ωB97M-V/SMD//B3LYP-D4 with 12 explicit outer waters predicts that the aqueous [B(C2H4NO2)(OH)2] complex (tetrahedral, singlet, ligand bound by 1 amine N and 1 carboxyl O; ligand, in any protonation state: glycinate) has a summed IAO partial charge of the outer waters of -0.09 e.
ωB97M-V/SMD//B3LYP-D4 with 12 explicit outer waters predicts that [Ce(C2O4)2(H2O)4]− in water (dodecahedral, doublet, ligand bound by 4 carboxyl O; ligand, in any protonation state: oxalate) has a summed IAO partial charge of the outer waters of -0.17 e.
ωB97M-V/SMD//B3LYP-D4 with 12 explicit outer waters predicts that the aqueous [GaF2(OH)(H2O)3] complex (S = 0 state in an octahedral environment) has a summed IAO partial charge of the outer waters of 0.06 e.
ωB97M-V/SMD//B3LYP-D4 with 12 explicit outer waters predicts that the aqueous [Au(C3H4N2)(OH)] complex (linear, singlet, ligand bound by 1 ring N, protonated at ring N; ligand, in any protonation state: pyrazole) has a summed IAO partial charge of the outer waters of -0.08 e.